Simulation summary

Calculations on MoVS2Se2 (space group P3m1) with r²SCAN yield a magnetization M of 0.2 μB/atom.

With HSE06, we obtain for B2 CoFe a magnetization M of 2.5 μB/atom. Measurements on it find a saturation moment per atom of 2.5 μB (ordered CsCl type, 298 K, atomically ordered, approximate value).

Calculations on ScVO₂Br₂ (space group Pmm2) with rVV10 yield a magnetization M of 0.3 μB/atom.

With HISS, we obtain for GdCo₃Pt₂ (space group P6/mmm) a magnetization M of 2.4 μB/atom.